First-principles data

The band of the Si-N stretch of NH2 bonded to Si (3 modes per cell) at the reacting site before the step N-H* + Hf(NEtMe)4 → N-Hf(NEtMe)3* + HNEtMe on α-cristobalite SiO2(101) with 4.9 NH2 per nm² (1.6 nm² cell) was studied in DFT (PBEsol) (remark: such values missed their lab check in r2SCAN+rVV10; one of several forms of this termination), where its intensity-weighted ⟨ν̃_harm⟩ equals 868 cm⁻¹.